Compound, Space group, Case, Theory, Remark, Result
LuNiSn, Pnma, "r2SCAN structure, axes b < a < c", r2SCAN + SOC, -, "ρ₀λ product along a (constant mean free path approximation) 19.9 ×10⁻¹⁶ Ω m²; resistivity–mean free path product for transport along b, constant-λ approximation 12.1 ×10⁻¹⁶ Ω m²; product of bulk resistivity and electron mean free path for current along c, with constant mean free path 24.5 ×10⁻¹⁶ Ω m²; ρ×λ figure of merit (constant mean free path, from the isotropic average of the conductivity tensor) 17.3 ×10⁻¹⁶ Ω m²"
CoCaSi, #129, r2SCAN structure, LAK, "without dispersion, so weakly bound layers or chains may lie too far apart", "ρ₀λ product along a (constant mean free path approximation) 18.2 ×10⁻¹⁶ Ω m²; product of bulk resistivity and electron mean free path for current along c, with constant mean free path 14.4 ×10⁻¹⁶ Ω m²; ρ×λ figure of merit (constant mean free path, from the isotropic average of the conductivity tensor) 16.8 ×10⁻¹⁶ Ω m²"
B27 titanium monosilicide, -, -, HSE, not checked against measurements, "ρ₀λ product along a (constant mean free path approximation) 35.9 ×10⁻¹⁶ Ω m²; resistivity–mean free path product for transport along b, constant-λ approximation 32.7 ×10⁻¹⁶ Ω m²; product of bulk resistivity and electron mean free path for current along c, with constant mean free path 35.7 ×10⁻¹⁶ Ω m²; product of bulk resistivity and electron mean free path, averaged over current directions, with constant mean free path 34.7 ×10⁻¹⁶ Ω m²"
tetragonal dimolybdenum boride, -, r2SCAN structure, LAK, the lattice has imaginary phonons at 295 K in one or more functionals, "ρ₀λ product along a (constant mean free path approximation) 8.77 ×10⁻¹⁶ Ω m²; product of bulk resistivity and electron mean free path for current along c, with constant mean free path 7.10 ×10⁻¹⁶ Ω m²; ρ×λ figure of merit (constant mean free path, from the isotropic average of the conductivity tensor) 8.13 ×10⁻¹⁶ Ω m²"
Ba7Al4Ge9, Fmm2, "r2SCAN structure, axes c < a < b", r²SCAN, -, "ρ₀λ product along a (constant mean free path approximation) 121 ×10⁻¹⁶ Ω m²; resistivity–mean free path product for transport along b, constant-λ approximation 108 ×10⁻¹⁶ Ω m²; product of bulk resistivity and electron mean free path for current along c, with constant mean free path 32.8 ×10⁻¹⁶ Ω m²; ρ×λ figure of merit (constant mean free path, from the isotropic average of the conductivity tensor) 62.5 ×10⁻¹⁶ Ω m²"
Zn4Pt4La3, #71, "r2SCAN structure, axes a < b < c", r2SCAN + SOC, -, "ρ₀λ product along a (constant mean free path approximation) 14.4 ×10⁻¹⁶ Ω m²; resistivity–mean free path product for transport along b, constant-λ approximation 23.2 ×10⁻¹⁶ Ω m²; product of bulk resistivity and electron mean free path for current along c, with constant mean free path 34.0 ×10⁻¹⁶ Ω m²; ρ×λ figure of merit (constant mean free path, from the isotropic average of the conductivity tensor) 21.1 ×10⁻¹⁶ Ω m²"
AuTi3H3, #223, r2SCAN structure, GGA-PBEsol, -, ρ₀λ product (constant mean free path approximation) 15.0 ×10⁻¹⁶ Ω m²
ScGe2 (scandium digermanide), #63, "r2SCAN structure, axes c < a < b", r²SCAN, -, "ρ₀λ product along a (constant mean free path approximation) 12.9 ×10⁻¹⁶ Ω m²; resistivity–mean free path product for transport along b, constant-λ approximation 19.4 ×10⁻¹⁶ Ω m²; product of bulk resistivity and electron mean free path for current along c, with constant mean free path 9.55 ×10⁻¹⁶ Ω m²; ρ×λ figure of merit (constant mean free path, from the isotropic average of the conductivity tensor) 12.8 ×10⁻¹⁶ Ω m²"
PtGe2 (platinum digermanide), #58, "r2SCAN structure, axes c < a < b", r²SCAN, -, "ρ₀λ product along a (constant mean free path approximation) 19.8 ×10⁻¹⁶ Ω m²; resistivity–mean free path product for transport along b, constant-λ approximation 13.4 ×10⁻¹⁶ Ω m²; product of bulk resistivity and electron mean free path for current along c, with constant mean free path 18.8 ×10⁻¹⁶ Ω m²; ρ×λ figure of merit (constant mean free path, from the isotropic average of the conductivity tensor) 16.8 ×10⁻¹⁶ Ω m²"
PbInRh3S2, #166, r2SCAN structure, GGA-PBEsol, -, "ρ₀λ product along a (constant mean free path approximation) 35.9 ×10⁻¹⁶ Ω m²; product of bulk resistivity and electron mean free path for current along c, with constant mean free path 89.7 ×10⁻¹⁶ Ω m²; ρ×λ figure of merit (constant mean free path, from the isotropic average of the conductivity tensor) 44.9 ×10⁻¹⁶ Ω m²"
anti-NiAs-type rhodium monoboride, -, -, LAK, not checked against measurements, "ρ₀λ product along a (constant mean free path approximation) 23.2 ×10⁻¹⁶ Ω m²; product of bulk resistivity and electron mean free path for current along c, with constant mean free path 13.4 ×10⁻¹⁶ Ω m²; product of bulk resistivity and electron mean free path, averaged over current directions, with constant mean free path 18.7 ×10⁻¹⁶ Ω m²"
NiLuP, #194, r2SCAN structure, GGA-PBEsol, -, "ρ₀λ product along a (constant mean free path approximation) 16.4 ×10⁻¹⁶ Ω m²; product of bulk resistivity and electron mean free path for current along c, with constant mean free path 15.8 ×10⁻¹⁶ Ω m²; ρ×λ figure of merit (constant mean free path, from the isotropic average of the conductivity tensor) 16.2 ×10⁻¹⁶ Ω m²"
Mg (magnesium), #139, r2SCAN structure, LAK, in the main functional it relaxed into a higher symmetry; the lattice has imaginary phonons at 295 K in one or more functionals, "ρ₀λ product along a (constant mean free path approximation) 8.25 ×10⁻¹⁶ Ω m²; product of bulk resistivity and electron mean free path for current along c, with constant mean free path 8.26 ×10⁻¹⁶ Ω m²; ρ×λ figure of merit (constant mean free path, from the isotropic average of the conductivity tensor) 8.25 ×10⁻¹⁶ Ω m²"
TiLaGe3, #194, r2SCAN structure, HSE, -, "ρ₀λ product along a (constant mean free path approximation) 31.5 ×10⁻¹⁶ Ω m²; product of bulk resistivity and electron mean free path for current along c, with constant mean free path 29.8 ×10⁻¹⁶ Ω m²; ρ×λ figure of merit (constant mean free path, from the isotropic average of the conductivity tensor) 30.9 ×10⁻¹⁶ Ω m²"
Ni2La2I, #187, r2SCAN structure, GGA-PBEsol, "without dispersion, so weakly bound layers or chains may lie too far apart", "ρ₀λ product along a (constant mean free path approximation) 17.5 ×10⁻¹⁶ Ω m²; product of bulk resistivity and electron mean free path for current along c, with constant mean free path 51.7 ×10⁻¹⁶ Ω m²; ρ×λ figure of merit (constant mean free path, from the isotropic average of the conductivity tensor) 22.4 ×10⁻¹⁶ Ω m²"
WAl5, #182, r2SCAN structure, LAK, -, "ρ₀λ product along a (constant mean free path approximation) 22.5 ×10⁻¹⁶ Ω m²; product of bulk resistivity and electron mean free path for current along c, with constant mean free path 28.7 ×10⁻¹⁶ Ω m²; ρ×λ figure of merit (constant mean free path, from the isotropic average of the conductivity tensor) 24.2 ×10⁻¹⁶ Ω m²"